GGA-PBE gives Al<sub>12</sub>As<sub>9</sub>Sb<sub>2</sub>P (Pm, monoclinic) a ΔE<sub>mix</sub> vs. Pmm2 Al<sub>4</sub>As<sub>3</sub>Sb and Pmm2 Al<sub>4</sub>As<sub>3</sub>P of 4.212 meV atom⁻¹.